## Co3NP (#63)
GGA-PBEsol results
near-Fermi-level density of states (DOS, window half-width ≈ 0.2 eV): 0.307 states/eV per atom
shear modulus (VRH average): 106.0 GPa
VRH-averaged elastic modulus E: 282.3 GPa
Poisson's ratio (Voigt–Reuss–Hill average): 0.332
polycrystalline longitudinal elastic wave velocity vl: 7.300 km/s
transverse acoustic velocity vT in polycrystalline form: 3.664 km/s

## IrCo5 (#123), biaxially strained by -1.5% in the (001) plane, cell otherwise fixed
GGA-PBEsol results
near-Fermi-level density of states (DOS, window half-width ≈ 0.2 eV): 1.267 states/eV per atom
spin polarisation of the electronic states near the Fermi level: -37.19 %
largest on-site spin moment: 1.615 Bohr magnetons
average in-plane normal stress (+ tensile, − compressive): -9.530 GPa